crystal, symmetry, system, functional, remark, result
Li3LaBi2, "P-3m1, trigonal", "(0001) in-plane biaxial strain of +2%, no out-of-plane cell relaxation", PET-OMat-S (machine-learned potential), -, "energy relative to the unstrained cell 5.330 meV/atom; mean in-plane stress, positive in tension 1.658 GPa"
cubic Laves phase MgZn2, -, -2% biaxial strain parallel to (001), r²SCAN, doubtful, energy relative to the unstrained cell 7.482 meV/atom
Ga2ScN3, P63mc, +2.4% uniaxial strain along [11-20], CHGNet 0.3.0+D3(BJ) (machine-learned potential), -, "energy relative to the unstrained cell 2.431 meV/atom; uniaxial stress, positive in tension 2.546 GPa"
HfV2O6, C222, -1% biaxial strain in the (100) plane, SevenNet-l3i5 (machine-learned potential), -, "energy relative to the unstrained cell 0.706 meV/atom; mean in-plane stress, positive in tension -0.528 GPa"
Hf2ZrTi2N5, Cm, -1.2% biaxial strain in the (010) plane, PBE, doubtful, energy relative to the unstrained cell 6.344 meV/atom
In3GaSe3S, P3m1, "+2% biaxial strain in the (0001) plane, other dimensions held", PET-MAD-S 1.6+D3(BJ) (machine-learned potential), -, "energy relative to the unstrained cell 6.602 meV/atom; mean in-plane stress, positive in tension 1.845 GPa"
ordered Sn0.5Si0.125Ge0.375, "P3m1, trigonal", "(0001) in-plane biaxial strain of +3%, no out-of-plane cell relaxation", PBE, -, "energy relative to the unstrained cell 17.88 meV/atom; mean in-plane stress, positive in tension 3.083 GPa"
ordered InP0.5As0.5, "R3m, rhombohedral", -2.4% biaxial strain parallel to (0001), r2SCAN+rVV10, doubtful: it includes the strain energy of another functional's geometry, energy relative to the unstrained cell -2.352 meV/atom
CaTl2Si2, "P4mm, tetragonal", -1% biaxial strain parallel to (110), SevenNet-0 (machine-learned potential), -, "energy relative to the unstrained cell 0.999 meV/atom; mean in-plane stress, positive in tension -0.524 GPa"
olivine LiFePO4, -, +0.5% biaxial strain parallel to (001), PET-OMat-S (machine-learned potential), -, "energy relative to the unstrained cell 0.305 meV/atom; mean in-plane stress, positive in tension 0.893 GPa"
ordered Sn0.2Si0.3Ge0.5, "C2, monoclinic", -2% uniaxial strain parallel to [100], PBEsol, -, "energy relative to the unstrained cell 3.220 meV/atom; uniaxial stress, positive in tension -2.081 GPa"
W3Mo2CrN6, "C2/m, monoclinic", -1.2% biaxial strain parallel to (001), MACE-MPA-0 (machine-learned potential), -, "energy relative to the unstrained cell 6.580 meV/atom; mean in-plane stress, positive in tension -9.239 GPa"
8H-ZnS, P63mc, +0.5% biaxial strain in the (10-10) plane, PBEsol, -, "energy relative to the unstrained cell 0.309 meV/atom; mean in-plane stress, positive in tension 0.690 GPa"
pyrochlore AgTaO3, -, -1.2% biaxial strain parallel to (110), MACE-MPA-0 (machine-learned potential), -, "energy relative to the unstrained cell 3.094 meV/atom; mean in-plane stress, positive in tension -2.829 GPa"
Sn2S3Se, P3m1, +2% biaxial strain in the (0001) plane, PBE+D3(BJ), -, "energy relative to the unstrained cell 7.267 meV/atom; mean in-plane stress, positive in tension 2.539 GPa"
Pd6GeSi2, "P-62m, hexagonal", +1.5% uniaxial strain parallel to [11-20], SevenNet-0 (machine-learned potential), doubtful: it relaxed to a cell whose proportions differ from the given one's by over 8%, "energy relative to the unstrained cell 0.400 meV/atom; uniaxial stress, positive in tension 0.552 GPa"
Cd2V2O7, "C2/m, monoclinic", -3.6% biaxial strain parallel to (001), r²SCAN, -, "energy relative to the unstrained cell 10.87 meV/atom; mean in-plane stress, positive in tension -3.247 GPa"
HfZr2TiO8, P2, +1.5% shear strain between [010] and [001], MACE-MPA-0 (machine-learned potential), -, energy relative to the unstrained cell 0.380 meV/atom; shear stress 0.584 GPa
Li8SnO6, "R-3, rhombohedral", -1% biaxial strain parallel to (10-10), PET-OMat-S (machine-learned potential), -, "energy relative to the unstrained cell 1.054 meV/atom; mean in-plane stress, positive in tension -1.946 GPa"
ordered Mg0.5Zn0.5O, "R-3m, rhombohedral", -0.75% uniaxial strain parallel to [0001], PBEsol, -, "energy relative to the unstrained cell 0.493 meV/atom; uniaxial stress, positive in tension -2.030 GPa"
ordered W0.75Mo0.25SSe, "Pmm2, orthorhombic", +1% biaxial strain parallel to (010), PET-OMat-S+D3(BJ) (machine-learned potential), -, "energy relative to the unstrained cell 2.875 meV/atom; mean in-plane stress, positive in tension 2.397 GPa"
Al3As2Sb, "I-4m2, tetragonal", -1.5% uniaxial strain parallel to [001], MACE-MPA-0 (machine-learned potential), -, "energy relative to the unstrained cell 0.908 meV/atom; uniaxial stress, positive in tension -0.757 GPa"
ordered Sn0.1Si0.4Ge0.5, "Imm2, orthorhombic", +2% biaxial strain parallel to (001), PBEsol, -, "energy relative to the unstrained cell 6.718 meV/atom; mean in-plane stress, positive in tension 2.456 GPa"
CrPS4, -, "sheet, under an in-plane biaxial strain of -1%", PET-OMat-S (machine-learned potential), -, "energy relative to the unstrained cell 1.403 meV/atom; mean in-plane stress, positive in tension -0.688 N/m"